PBEsol gives hafnium tin selenide (HfSnSe4) (Cmmm) a formation energy of -0.66 eV/atom.

PET-MAD-S 1.6 (machine-learned potential) predicts that silver gold bromide (AgAuBr2) (P3m1) (remark: doubtful: it includes the strain energy of another functional's geometry) has a formation energy of -0.24 eV/atom.

rev-vdW-DF2 predicts that HgCTe2 (R3m) has a formation energy of 0.88 eV/atom.

PBE predicts that hafnium gallium carbide (Hf2Ga6C) (Fm-3m) (remark: doubtful: it includes the strain energy of another functional's geometry) has a formation energy of 0.23 eV/atom.

PBE predicts that mercury lead tin sulfide (Hg2PbSnS4) (Cmmm) (remark: doubtful: it includes the strain energy of another functional's geometry) has a formation energy of -0.22 eV/atom.

LDA predicts that ordered In0.75Ga0.25As (P-43m) has a formation energy of -0.23 eV/atom.

BLYP predicts that strontium aluminum tin oxide (SrAl2SnO6) (R3) (remark: doubtful: it includes the strain energy of another functional's geometry) has a formation energy of -2.61 eV/atom.

r²SCAN predicts that Cs4BiTaCl12 (P-3m1) (remark: doubtful: it includes the strain energy of another functional's geometry) has a formation energy of -1.85 eV/atom.